First-principles data

r2SCAN predicts that SiC (space group I-43d) has a density-of-states mass of the electrons of 0.39 mₑ, a density-of-states mass of the holes of 1.80 mₑ, an electrons' least distance to the next band, among the states near their edge of 3.96 eV, an electron mass in the lightest direction of 0.40 mₑ, an electron mass in the heaviest direction of 0.40 mₑ and a distance from the electrons' edge to the other spin's of 0.00 eV. As measured, SiC (alpha, wurtzite, P63mc) has an electron mass of 0.6 m_e (300 K).

r2SCAN+rVV10 predicts that K2Bi2Ti3O10 (space group Aea2, No. 41) has a density-of-states mass of the electrons of 2.92 mₑ, a density-of-states mass of the holes of 10.89 mₑ, an electrons' least distance to the next band, among the states near their edge of 0.00 eV, an electron mass in the lightest direction of 0.87 mₑ, a distance from the electrons' edge to the other spin's of 0.00 eV and an electrons' distance to the next band at their edge of 0.00 eV.

r2SCAN+rVV10 predicts that BaSnF6 (space group R-3) has a density-of-states mass of the electrons of 0.64 mₑ, a density-of-states mass of the holes of 28.71 mₑ, an electrons' least distance to the next band, among the states near their edge of 4.30 eV, an electron mass in the lightest direction of 0.65 mₑ, an electron mass in the heaviest direction of 0.66 mₑ and a distance from the electrons' edge to the other spin's of 0.00 eV.

r2SCAN+rVV10 gives GeAs2O7 (space group P1) a density-of-states mass of the electrons of 0.47 mₑ, a density-of-states mass of the holes of 7.18 mₑ, an electrons' least distance to the next band, among the states near their edge of 2.23 eV, an electron mass in the lightest direction of 0.44 mₑ, an electron mass in the heaviest direction of 0.53 mₑ and a distance from the electrons' edge to the other spin's of 0.00 eV.

r2SCAN gives 2H delafossite YCuO2 a density-of-states mass of the electrons of 2.01 mₑ, a density-of-states mass of the holes of 13.26 mₑ, a mean hole mass in r2SCAN of 3.54 mₑ, an electrons' least distance to the next band, among the states near their edge of 0.47 eV, an electron mass in the lightest direction of 0.83 mₑ and an electron mass in the heaviest direction of 0.87 mₑ.

r2SCAN+rVV10 gives Sn3(SO4)2(SeO4)4 (space group P-3) a density-of-states mass of the electrons of 0.61 mₑ, a density-of-states mass of the holes of 21.24 mₑ, an electrons' least distance to the next band, among the states near their edge of 0.09 eV, an electron mass in the lightest direction of 0.57 mₑ, an electron mass in the heaviest direction of 0.91 mₑ and a distance from the electrons' edge to the other spin's of 0.00 eV.

r2SCAN+rVV10 gives ScSbO4 (space group I41/a, No. 88) a density-of-states mass of the electrons of 0.49 mₑ, a density-of-states mass of the holes of 1.78 mₑ, an electrons' least distance to the next band, among the states near their edge of 0.95 eV, an electron mass in the lightest direction of 0.44 mₑ, an electron mass in the heaviest direction of 0.54 mₑ and a distance from the electrons' edge to the other spin's of 0.00 eV.

r2SCAN gives BeAl2SiN4 (space group Pmn21, No. 31) a density-of-states mass of the electrons of 0.98 mₑ, a density-of-states mass of the holes of 1.87 mₑ, an electrons' least distance to the next band, among the states near their edge of 0.31 eV, an electron mass in the lightest direction of 0.48 mₑ, an electron mass in the heaviest direction of 0.64 mₑ and a distance from the electrons' edge to the other spin's of 0.00 eV.

r2SCAN+rVV10 gives Ge5O(AsO4)6 (space group R-3, No. 148) a density-of-states mass of the electrons of 0.48 mₑ, a density-of-states mass of the holes of 6.41 mₑ, an electrons' least distance to the next band, among the states near their edge of 1.62 eV, an electron mass in the lightest direction of 0.47 mₑ, an electron mass in the heaviest direction of 0.52 mₑ and a distance from the electrons' edge to the other spin's of 0.00 eV.

r2SCAN+rVV10 predicts that NaDyO2 (space group C2/c, No. 15) has a density-of-states mass of the electrons of 1.09 mₑ, a density-of-states mass of the holes of 5.56 mₑ, an electrons' least distance to the next band, among the states near their edge of 0.00 eV, an electron mass in the lightest direction of 0.58 mₑ, an electron mass in the heaviest direction of 0.73 mₑ and a distance from the electrons' edge to the other spin's of 0.00 eV.

r2SCAN+rVV10, without spin-orbit coupling, at 300 K predicts that ZnBe3Se4 (space group I-42m, No. 121) has a density-of-states mass of the electrons of 0.54 mₑ and a density-of-states mass of the holes of 1.32 mₑ.

r2SCAN+rVV10, without spin-orbit coupling, at 300 K predicts that RbGaSe2 (space group C2/c, No. 15) has a density-of-states mass of the electrons of 3.40 mₑ and a density-of-states mass of the holes of 1.96 mₑ.

r2SCAN+rVV10, without spin-orbit coupling, at 300 K gives w-boron nitride (space group P63mc, No. 186) a density-of-states mass of the electrons of 0.66 mₑ and a density-of-states mass of the holes of 1.49 mₑ.

r2SCAN, without spin-orbit coupling, at 300 K gives AlSi2C2N (space group Cmc21, No. 36) a density-of-states mass of the electrons of 0.64 mₑ and a density-of-states mass of the holes of 1.46 mₑ.

r2SCAN gives Li2C2 (dilithium acetylide) (space group Immm, No. 71) a density-of-states mass of the electrons of 0.71 mₑ, a density-of-states mass of the holes of 5.02 mₑ, an electrons' least distance to the next band, among the states near their edge of 2.15 eV, an electron mass in the lightest direction of 0.48 mₑ, an electron mass in the heaviest direction of 1.17 mₑ and a distance from the electrons' edge to the other spin's of 0.00 eV.

r2SCAN+rVV10 gives NaBiTiO4 (space group Pbcm) a density-of-states mass of the electrons of 2.74 mₑ, a density-of-states mass of the holes of 6.73 mₑ, an electrons' least distance to the next band, among the states near their edge of 0.00 eV, an electron mass in the lightest direction of 0.66 mₑ, a distance from the electrons' edge to the other spin's of 0.00 eV and an electrons' distance to the next band at their edge of 0.00 eV.

r2SCAN+rVV10 gives NaH (sodium hydride) (space group Fm-3m, No. 225) a density-of-states mass of the electrons of 1.54 mₑ, a density-of-states mass of the holes of 6.37 mₑ, an electron mass in the lightest direction of 0.48 mₑ, an electron mass in the heaviest direction of 0.48 mₑ, a distance from the electrons' edge to the other spin's of 0.00 eV and a hole mass in the lightest direction of 1.56 mₑ.

r2SCAN+rVV10 predicts that Pb(SO4)F2 (space group P21/c, No. 14) has a density-of-states mass of the electrons of 0.80 mₑ, a density-of-states mass of the holes of 10.84 mₑ, an electrons' least distance to the next band, among the states near their edge of 0.45 eV, an electron mass in the lightest direction of 0.60 mₑ, an electron mass in the heaviest direction of 0.99 mₑ and a distance from the electrons' edge to the other spin's of 0.00 eV.

r2SCAN predicts that Sr4Sm4Ga3AlO16 (space group Cm, No. 8) has a density-of-states mass of the electrons of 0.69 mₑ, a density-of-states mass of the holes of 15.52 mₑ, a mean hole mass in r2SCAN of 11.04 mₑ, an electrons' least distance to the next band, among the states near their edge of 0.22 eV, an electron mass in the lightest direction of 0.58 mₑ and an electron mass in the heaviest direction of 0.98 mₑ.

r2SCAN gives KNa3Pt4As4S8 (space group P1, No. 1) a density-of-states mass of the electrons of 1.43 mₑ, a density-of-states mass of the holes of 1.83 mₑ, a mean hole mass in r2SCAN of 1.23 mₑ, an electrons' least distance to the next band, among the states near their edge of 0.04 eV, an electron mass in the lightest direction of 0.47 mₑ and an electron mass in the heaviest direction of 1.36 mₑ.

r2SCAN+rVV10 predicts that Zn2Sb(BO3)3 (space group C2/c, No. 15) has a density-of-states mass of the electrons of 0.67 mₑ, a density-of-states mass of the holes of 10.56 mₑ, an electrons' least distance to the next band, among the states near their edge of 0.70 eV, an electron mass in the lightest direction of 0.54 mₑ, an electron mass in the heaviest direction of 1.11 mₑ and a distance from the electrons' edge to the other spin's of 0.00 eV.

r2SCAN+rVV10 predicts that Na4MoO4Te (space group P-42m, No. 111) has a density-of-states mass of the electrons of 0.45 mₑ, a density-of-states mass of the holes of 5.38 mₑ, an electrons' least distance to the next band, among the states near their edge of 0.33 eV, an electron mass in the lightest direction of 0.39 mₑ, an electron mass in the heaviest direction of 0.63 mₑ and a distance from the electrons' edge to the other spin's of 0.00 eV.

r2SCAN gives CaSiO3 (space group I4/mcm) a density-of-states mass of the electrons of 0.42 mₑ, a density-of-states mass of the holes of 3.48 mₑ, an electrons' least distance to the next band, among the states near their edge of 0.73 eV, an electron mass in the lightest direction of 0.41 mₑ, an electron mass in the heaviest direction of 0.43 mₑ and a distance from the electrons' edge to the other spin's of 0.00 eV.

r2SCAN+rVV10, without spin-orbit coupling, at 300 K predicts that Ga2S3 (space group P21) has a density-of-states mass of the electrons of 0.38 mₑ and a density-of-states mass of the holes of 4.18 mₑ.

r2SCAN+rVV10 predicts that MgZnO2 (space group Cmmm, No. 65) has a density-of-states mass of the electrons of 0.31 mₑ, a density-of-states mass of the holes of 6.04 mₑ, an electrons' least distance to the next band, among the states near their edge of 3.90 eV, an electron mass in the lightest direction of 0.30 mₑ, an electron mass in the heaviest direction of 0.35 mₑ and a distance from the electrons' edge to the other spin's of 0.00 eV.

r2SCAN+rVV10 predicts that CsKAgNbS4 (space group C2/c, No. 15) has a density-of-states mass of the electrons of 4.99 mₑ, a density-of-states mass of the holes of 4.37 mₑ, an electrons' least distance to the next band, among the states near their edge of 0.01 eV, an electron mass in the lightest direction of 2.15 mₑ, an electron mass in the heaviest direction of 28.16 mₑ and a distance from the electrons' edge to the other spin's of 0.00 eV.

r2SCAN predicts that YAg3Si2O7 (space group P63/m, No. 176) has a density-of-states mass of the electrons of 0.46 mₑ, a density-of-states mass of the holes of 13.29 mₑ, an electrons' least distance to the next band, among the states near their edge of 0.65 eV, an electron mass in the lightest direction of 0.45 mₑ, an electron mass in the heaviest direction of 0.50 mₑ and a distance from the electrons' edge to the other spin's of 0.00 eV.

r2SCAN gives Ba6In2O8(O2) (space group I4/m, No. 87) a density-of-states mass of the electrons of 0.55 mₑ, a density-of-states mass of the holes of 14.83 mₑ, an electrons' least distance to the next band, among the states near their edge of 1.15 eV, an electron mass in the lightest direction of 0.50 mₑ, an electron mass in the heaviest direction of 0.74 mₑ and a distance from the electrons' edge to the other spin's of 0.00 eV.

r2SCAN+rVV10 predicts that GeSbO3(AsO4) (space group P-1) has a density-of-states mass of the electrons of 0.45 mₑ, a density-of-states mass of the holes of 16.47 mₑ, an electrons' least distance to the next band, among the states near their edge of 2.30 eV, an electron mass in the lightest direction of 0.42 mₑ, an electron mass in the heaviest direction of 0.49 mₑ and a distance from the electrons' edge to the other spin's of 0.00 eV.

r2SCAN predicts that Ca2ZnO3 (space group Cmc21, No. 36) has a density-of-states mass of the electrons of 0.42 mₑ, a density-of-states mass of the holes of 14.60 mₑ, an electrons' least distance to the next band, among the states near their edge of 1.65 eV, an electron mass in the lightest direction of 0.40 mₑ, an electron mass in the heaviest direction of 0.49 mₑ and a distance from the electrons' edge to the other spin's of 0.00 eV.

r2SCAN+rVV10 predicts that GaAlAs2O8 (space group P-1, No. 2) has a density-of-states mass of the electrons of 0.32 mₑ, a density-of-states mass of the holes of 8.20 mₑ, an electrons' least distance to the next band, among the states near their edge of 1.72 eV, an electron mass in the lightest direction of 0.31 mₑ, an electron mass in the heaviest direction of 0.36 mₑ and a distance from the electrons' edge to the other spin's of 0.00 eV.

r2SCAN predicts that LiCuMgSiS4 (space group P21, No. 4) has a density-of-states mass of the electrons of 0.80 mₑ, a density-of-states mass of the holes of 3.71 mₑ, an electrons' least distance to the next band, among the states near their edge of 0.13 eV, an electron mass in the lightest direction of 0.37 mₑ, an electron mass in the heaviest direction of 0.86 mₑ and a distance from the electrons' edge to the other spin's of 0.00 eV.